Calculations on the point defect As_Mg× (site 3 of 7) in Mg10InAs (Amm2) (supercell of 36 atoms) with r2SCAN yield a density of states within about 0.4 eV of the Fermi level of 0.381 states/eV per atom.
With PBEsol, we obtain for MnCoP (Pnma) a density of states within about 0.4 eV of the Fermi level of 0.541 states/eV per atom, a spin polarisation near the Fermi level of -15.52 % and a largest spin moment on one atom of 2.578 μB.
Calculations on TaMoSe4 (P-6m2) with r2SCAN yield a density of states within about 0.4 eV of the Fermi level of 0.345 states/eV per atom.
Calculations on TaSi4C5 (P3m1) with LAK yield a density of states within about 0.4 eV of the Fermi level of 0.174 states/eV per atom.